At the DFT (r2SCAN) level, F$_{2}$H$_{2}$OV$_{2}$ [C2/c, No. 15] (remark: doubtful: the cell and its end members may not have kept one structure) shows an enthalpy of mixing ΔH$_{mix}$ from the C2/c end members V$_{2}$OF$_{4}$ and V$_{2}$OH$_{4}$ of 22.93 meV/atom.
According to DFT (PBEsol), F$_{7}$HO$_{2}$V$_{4}$ [P1, No. 1] (remark: doubtful: the cell and its end members may not have kept one structure) has an enthalpy of mixing ΔH$_{mix}$ from the C2/c end members V$_{2}$OF$_{4}$ and V$_{2}$OH$_{4}$ of 41.17 meV/atom.